DFT results

GGA-PBEsol run on H at the coincidence-site interface joining Ru(0001) to TiN(001), interfacial solute density of one atom per 1.01 nm², 16:11 surface cells in coincidence at 4.3°, TiN side strained by 3.1% and -0.2% (remark: not checked against measurements; an idealized interface, with no sites tried inside the TiN) finished: segregation energy from an interstitial site in bulk Ru (negative if bound) (most stable site) = -0.14 eV
transition-state theory on ωB97M-V//r²SCAN+rVV10 run on amorphous Si₃N₄ with 4.3 NH₂ and 4.3 NH per 100 Å² of surface, HfCl4 adsorbed on a full inhibitor layer of 1,2,4-triazole (bound by triazole + NH2* → C2H2N3* + NH3; 3.4 per nm²), slab cell with a surface area of 1.16 nm² (remark: not checked against measurements; one patch of a glass that a learned potential made; the slab has a lower form; with estimated vibrations) finished: Arrhenius activation energy of molecular desorption (250 °C) = 1.79 eV, log10 of the rate constant of molecular desorption in s⁻¹ (150 °C) = -3.3, log10 of the rate constant of molecular desorption in s⁻¹ (250 °C) = 0.8, log10 of the rate constant of molecular desorption in s⁻¹ (350 °C) = 3.5